Calculated properties

An O atom (neighbours Ga at 1.84 Å (which has 4 O), Zn at 1.96 Å (4 O), Zn at 2.05 Å (4 O); 5.2 Å from the defect) at an O vacancy (charge +1; the missing O was bonded to 3 Ga; nearest metals Ga at 1.5 Å, Ga at 2.2 Å, Ga at 2.6 Å, Zn at 3.3 Å and Ga at 3.3 Å) in amorphous Ga-Zn oxide (Ga:Zn = 2:1) was studied in r2SCAN (remark: not checked against measurements; a learned potential made the glass; this form is never the stable one in HSE06), where its isotropic ¹⁷O hyperfine coupling equals -67.9 MHz, its principal ¹⁷O hyperfine value (smallest in size) equals -56.8 MHz, its principal ¹⁷O hyperfine value (middle in size) equals -56.9 MHz and its principal ¹⁷O hyperfine value (largest in size) equals -90.0 MHz.